Calculated properties

The (001) surface plane of RbAlAs₂S₅ (P1, #1) was studied in r²SCAN (remark: may be polar), where its surface energy equals 0.45 J m⁻².

Within r2SCAN+rVV10, the (001) surface of Cs3CaSn2Br9 (Pnma) is found to have a surface energy of 0.24 J m⁻².

The (100) surface plane of Ti(OH)₄ (Fdd2, #43) was studied in r2SCAN+U+rVV10, where its surface energy equals 0.50 J m⁻².

The (111) surface plane of KNaLa₂V₂O₈ (P2₁/m, #11) was studied in r²SCAN (remark: perhaps lowered by a distortion), where its surface energy equals 0.66 J m⁻².

Within r²SCAN, the (111) surface of CoPdPt2 (P4/mmm) is found to have a surface energy of 1.71 J m⁻².

Within r²SCAN, the (0001) surface plane of Ir₅Si₄ (P-3m1, #164) is found to have a surface energy of 1.17 J m⁻².

Within r²SCAN, the (10-12) surface plane of Mo₅Ga (P-3m1, #164) is found to have a surface energy of 2.71 J m⁻².

Within r²SCAN, the (100) surface plane of K₂NbO₃F (I4mm, #107) is found to have a surface energy of 0.63 J m⁻².

Within r2SCAN+rVV10, the (310) surface plane of Na₂GeSe₃ (Cmc2₁, #36) is found to have a surface energy of 0.36 J m⁻².

Within r²SCAN, the (116) surface plane of VRe₂ (I4/mmm, #139) is found to have a surface energy of 3.57 J m⁻².

Within r²SCAN, the (001) surface plane of AgZn₂GaSe₄ (I-42m, #121) is found to have a surface energy of 0.46 J m⁻².

The (0001) surface plane of Ba₃Ca₂As₃ (P6₃/mcm, #193) was studied in r2SCAN+rVV10, where its surface energy equals 0.59 J m⁻².

Within r²SCAN, the (11-20) surface plane of Zr₃Nb₂Ga₃C (P6₃/mcm, #193) is found to have a surface energy of 2.04 J m⁻².

Within r²SCAN, the (0001) surface plane of InSe (P-3m1, #164) is found to have a surface energy of 0.03 J m⁻².

The (100) surface plane of Li₂ZnSe₂ (P-4m2, #115) was studied in r2SCAN+rVV10 (remark: may be polar), where its surface energy equals 0.58 J m⁻².

Within r²SCAN, the (001) surface plane of Fe₇Au (P4/mmm, #123) is found to have a surface energy of 1.52 J m⁻².

Within r²SCAN, the (100) surface plane of AlBF₆ (Fm-3m, #225) (remark: perhaps lowered by a distortion) is found to have a surface energy of 0.27 J m⁻².

The (10-1) surface plane of Ti₇F₂₇ (P1, #1) was studied in r2SCAN+U+rVV10 (remark: may be polar), where its surface energy equals 0.19 J m⁻².

The (101) surface of Sc6PtCu26Al3 (P-4m2) was studied in r²SCAN, where its surface energy equals 1.76 J m⁻².

Within r²SCAN, the (110) surface plane of AgNi₂O₄ (P2/m, #10) (remark: perhaps lowered by a distortion) is found to have a surface energy of 0.92 J m⁻².

Within r²SCAN, the (01-14) surface plane of AlTi₆O₃ (P-3m1, #164) is found to have a surface energy of 1.73 J m⁻².

Within r²SCAN, the (010) surface plane of LaWB₄ (Pbam, #55) is found to have a surface energy of 2.07 J m⁻².

Within r²SCAN, the (21-31) surface of Sr3Al3Ge2SbO14 (P321) (remark: may be polar) is found to have a surface energy of 1.38 J m⁻².

The (20-21) surface plane of MgTiO₂ (P-6m2, #187) was studied in r²SCAN (remark: may be polar), where its surface energy equals 1.46 J m⁻².